DFT results

HfZr$_{3}$O$_{8}$ (Pmm2), neutral vacant oxygen site (site 6 of 6), 24-atom cell, from the pure elements / PBE / E$_{form}$ 6.02 eV
galena (PbS) (Fm-3m), neutral F interstitial, 32-atom cell, S-rich / PBE (remark: doubtful: it includes the strain energy of another functional's geometry) / E$_{form}$ -1.64 eV
tetragonal Zn4SSeTe2 (P-42m), neutral Se vacancy defect (VSe), 32-atom cell, from the pure elements / MACE-MPA-0 (machine-learned potential) / E$_{form}$ 3.09 eV
Ru$_{2}$Al$_{3}$ (I4/mmm), neutral aluminum on the ruthenium site, 25-atom cell, Al-rich / r2SCAN / E$_{form}$ -0.18 eV
Sb2STe2 (P1), neutral Te-on-Sb antisite (site 3 of 6), 30-atom cell, from the pure elements / PET-MAD-S 1.6+D3(BJ) (machine-learned potential) / E$_{form}$ 0.89 eV
MgSnP$_{2}$ (I$\bar{4}$2d), neutral vacant phosphorus site, 32-atom cell, from the pure elements / PBE / E$_{form}$ 1.77 eV
HfZrN$_{2}$ (I4$_{1}$/amd), neutral vacant nitrogen site, 32-atom cell, from the pure elements / PBE (remark: doubtful: it includes the strain energy of another functional's geometry) / E$_{form}$ 3.30 eV
Zr$_{3}$Ti$_{2}$Si$_{3}$ (P6$_{3}$/mcm), neutral interstitial boron atom, 32-atom cell, from the pure elements / r2SCAN / E$_{form}$ -0.69 eV
Mg$_{2}$SnSiN$_{4}$ (I$\bar{4}$), neutral vacant magnesium site (site 1 of 2), 32-atom cell, from the pure elements / PET-OMat-S+D3(BJ) (machine-learned potential) / E$_{form}$ 5.85 eV
Ga$_{2}$SeS, neutral sulfur on the selenium site in a sheet, 36-atom cell, from the pure elements / PBEsol / E$_{form}$ -0.26 eV
TiRuIrAl (P4mm), neutral ruthenium on the iridium site, 32-atom cell, from the pure elements / r2SCAN (remark: doubtful: it includes the strain energy of another functional's geometry) / E$_{form}$ -0.01 eV
Au$_{2}$Ag (P$\bar{3}$m1), neutral vacant silver site, 27-atom cell, Ag-rich / PBEsol / E$_{form}$ 0.93 eV
In2Ga2Se3Te (P1), neutral In-on-Ga antisite (next to 1 Ga and 3 Se), under +1% of biaxial strain in the (100) plane (on the ordered crystal's own axes), 32-atom cell, from the pure elements / rev-vdW-DF2 (remark: doubtful: it includes the strain energy of another functional's geometry) / E$_{form}$ 0.04 eV
Ti2NbCN2 (Amm2), neutral N-on-C antisite (next to 2 Nb and 4 Ti), 24-atom cell, from the pure elements / SevenNet-l3i5 (machine-learned potential) / E$_{form}$ -1.31 eV
HfZrGe$_{2}$O$_{8}$ (C2), neutral interstitial fluorine atom, 24-atom cell, from the pure elements / SevenNet-0 (machine-learned potential) / E$_{form}$ 1.46 eV
Ge$_{4}$SnSiN$_{8}$ (R3m), neutral vacant nitrogen site (next to 3 Ge and 1 Sn), 28-atom cell, from the pure elements / PBEsol / E$_{form}$ 1.59 eV